DFT results

At the GGA-PBE level, In3AlO6 [R3] (on the lattice of Ga3AlO6) shows a calculated smallest direct gap of 3.184 eV.
According to GGA-PBE, IrCu2 intermetallic [No. 139] has a lowest optical phonon at the zone centre (negative if imaginary) of 120.0 cm⁻¹.
According to r²SCAN, C1 Si5 [No. 156] has a formation energy of 0.26 eV/atom.
At the SevenNet-0 (machine-learned potential) level, Sr2HfTiO6 [I4/m] shows a volume of 13.1 Å³/atom.
According to GGA-PBE, a sheet of SnSSe (+1.6% biaxial strain in its plane) has an electron effective mass of 0.36 m_e.
According to SevenNet-l3i5+D3(BJ) (machine-learned potential), a sheet of VS2 (+1% biaxial strain in its plane) has an energy relative to the unstrained cell of 2.312 meV/atom and a mean in-plane stress, positive in tension of 1.280 N/m.
According to r²SCAN, rubidium zinc platinum chloride (Rb2ZnPtCl6) [No. 164] has a density of 4.144 g/cm³, a mean distance to the nearest neighbour of 2.686 Å, a lattice constant a of 6.991 Å, a lattice constant c of 6.098 Å and a mean distance from the Pt site to its 6 nearest neighbours of 2.527 Å.
At the GGA-PBEsol level, CdZnS2 [P3m1] (remark: without LO-TO splitting) shows a highest zone-center phonon of 325 cm-1.
At the GGA-PBE level, lanthanum scandium titanium oxide (La2ScTiO6) [No. 225] (at the lattice parameters of La2ScAlO6) shows a density of states within about 0.2 eV of the Fermi level of 0.417 states/eV per atom.
According to GGA-PBEsol, barium mercury telluride (BaHgTe2) [No. 166] (remark: doubtful: the gap is so narrow that the bands may be inverted) has an electron effective mass of 0.05 m_e.
At the GGA-PBE level, silver cobalt aluminum oxide (AgCo2AlO4) [No. 12] shows a calculated band gap of 0.00 eV.
At the r²SCAN level, Al2 N1 P1 [No. 115] shows a lowest optical phonon at the zone centre (negative if imaginary) of 225.9 cm⁻¹.
At the MACE-MPA-0 (machine-learned potential) level, Sr2RuNbO6 [P4/mmm] (remark: without LO-TO splitting) shows a highest zone-center phonon of 586 cm-1.
At the AM05 level, CaCd2 intermetallic [No. 139] shows a lowest optical phonon at the zone centre (negative if imaginary) of 110.4 cm⁻¹.
At the GGA-PBE level, tantalum zirconium niobium oxide (TaZr2NbO8) [No. 115] (remark: doubtful) shows a density of states within about 0.4 eV of the Fermi level of 0.520 states/eV per atom.
At the PET-MAD-S 1.6 (machine-learned potential) level, C54-TiSi2 shows a lowest optical phonon at the zone centre (negative if imaginary) of 201.5 cm⁻¹.
At the SevenNet-l3i5 (machine-learned potential) level, barium aluminum zirconium sulfide (BaAl2ZrS6) [No. 121] shows a formation energy of -1.17 eV/atom.
At the GGA-PBE level, hexagonal FeGe [P6/mmm] (no spin) shows a lattice constant a of 4.994 Å, a lattice constant c of 3.920 Å, a density of 7.559 g/cm³ and a mean distance to the nearest neighbour of 2.444 Å. As measured, FeGe (hexagonal B35 (CoSn type), P6/mmm) has a = 5.002, c = 4.055 Å.
At the PBE+U level, silver cobalt oxide (Ag2Co2O3) [No. 14] shows a largest spin moment on one atom of 2.620 μB.
At the GGA-PBE level, lanthanum gallium indium oxide (La2GaInO6) [No. 148] shows a lowest optical phonon at the zone centre (negative if imaginary) of 59.88 cm⁻¹.
According to PET-OMat-S (machine-learned potential), Ga3As2Sb [Imm2] has a shear modulus (Hill average) of 35.00 GPa, a Young's modulus (Hill average) of 86.17 GPa, a Poisson's ratio (Hill average) of 0.231, a Vickers hardness (empirical estimate) of 5.285 GPa, a longitudinal speed of sound in a polycrystal of 4.403 km/s and a transverse speed of sound in a polycrystal of 2.604 km/s.
At the PET-OMat-S (machine-learned potential) level, titanium tantalum oxide (TiTaO4) [No. 30] shows a lowest optical phonon at the zone centre (negative if imaginary) of 58.72 cm⁻¹.
At the GGA-PBEsol level, LaH2F [P6/mmm] shows a static dielectric constant of 15.3.
According to GGA-PBE, Al3BP2As2 [Pmm2] has a transverse speed of sound in a polycrystal of 3.971 km/s, an elastic Debye temperature of 486.3 K and a hole mass (harmonic mean over directions) of 0.293 m_e.